## wurtzite ZnO in P63mc, Tc on Zn's site, charge +2, spin 1/2, about Cs symmetry, nucleus: Zn with 4 O at 1.92 to 2.10 Å, 3.04 Å from the atom with the most spin, mean of 2 alike
PBEsol on HSE06 geometries results
remark: the ground state is unsure
quadrupole coupling eQVzz/h of ⁶⁷Zn: 30.5 MHz
net spin on the atom (in its Voronoi cell): 0.003 electrons